Within PBEsol, the band of the C-C stretch of C bonded to three C and Ru (mixed with the antisymmetric deformation of CH3 bonded to C; one mode per cell) at the reacting site after the step Ru(dmbd)(CO)3 → Ru(dmbd)(CO)2* + CO (dmbd = 2,3-dimethylbutadiene) on (0001) face of beta-Si3N4 carrying 6.0 NH2 sites and 6.0 NH sites per nm² (slab model with a cell area of 1.5 nm²) (remark: not checked against measurements; the product may have lower forms) is found to have an infrared intensity (per cell, field normal to the surface) of 0.1 km/mol.

Within transition-state theory with Eckart tunneling on CCSD(T)//ωB97X-D3(BJ), gas-phase ligand exchange between RuOF4 and SiCl4 to form RuOClF3 and SiCl3F (remark: not checked against measurements; its basis overbinds saddles with such heavy atoms, so the barrier is probably too low) is found to have a log10 of the rate constant in cm³ molecule⁻¹ s⁻¹ (100 °C, high-pressure limit) of -22.5, a log10 of the rate constant in cm³ molecule⁻¹ s⁻¹ (200 °C, high-pressure limit) of -20.9, a log10 of the rate constant in cm³ molecule⁻¹ s⁻¹ (300 °C, high-pressure limit) of -19.8 and a log10 of the rate constant in cm³ molecule⁻¹ s⁻¹ (400 °C, high-pressure limit) of -19.0.

an adlayer of CH3O on the Al-terminated (110) facet of ZrAl3 in the D0₂₃ structure (periodic surface cell of 1.47 square nanometres) was studied in RPBE//rev-vdW-DF2 (remark: not checked against measurements; the surface itself rearranges), where its mean formation energy per adsorbate (8.2 per nm², against CH4(g), H2O(g) and H2(g)) equals 0.51 eV and its mean formation energy per adsorbate (10.9 per nm², against CH4(g), H2O(g) and H2(g)) equals 0.74 eV.

Within HSE06 on r2SCAN geometries, an O atom (bonded to 4 Zn at 1.93 to 2.11 Å) in amorphous Ga-Zn oxide (Ga:Zn = 1:5) (defect-free, quenched sample 4) (remark: such values missed their lab check; a learned potential made the glass) is found to have a quadrupole coupling C_Q of ¹⁷O of -2.45 MHz.

Within r2SCAN, interphase-boundary diffusion of Re along coincidence-matched Mo(110)/Ti-terminated TiN(111) (14:13 heterointerface supercell, azimuthal angle 0.8°, misfit strain of 0.2% and -2.7% accommodated in TiN) (remark: this method missed its lab check; an idealized interface; may depend on the cell's width) is found to have a migration barrier of the Re interstitial or interstitialcy (along [-111]) of 0.72 eV and a migration barrier of the Re interstitial or interstitialcy (along [1-12]) of 0.72 eV.

Within RPBE//rev-vdW-DF2, SiH3(ads) on Mo(110) precovered with cyclopentadienyl (Cp) groups at 2.3 per nm² (periodic surface cell of 1.75 square nanometres) (remark: the same calculation in rev-vdW-DF2 missed its lab check on clean surfaces) is found to have a formation energy (against SiH4(g) and H2(g)) of -1.44 eV.

Within optB88-vdW//rev-vdW-DF2, CH3C(C)C(CH)CH3 adsorbed on RuAl(110) exposing both Al and Ru atoms (remark: the same calculation in rev-vdW-DF2 missed its lab check) is found to have a formation energy (against CH4(g) and H2(g)) of 4.87 eV.

Within r2SCAN+rVV10, a w-Al0.67Sc0.33N(0001) capacitor (Pt(111) electrodes, shorted, V = 0) (8 cation planes thick, ordered alloy with zigzag chains of the rarer cation, fcc Pt strained to fit the film, abrupt single-domain model, polarized from bottom to top, with one N moved from the film's outermost layer into the electrode at the bottom interface, one per 55 Å², neutral cell, planes counted from the interface that the polarization points away from) (remark: not checked against measurements; an electrode reconstructed) is found to have an out-of-plane polar cation-anion offset in cation plane 7 of 0.51 Å and an out-of-plane polar cation-anion offset in cation plane 8 of 0.56 Å.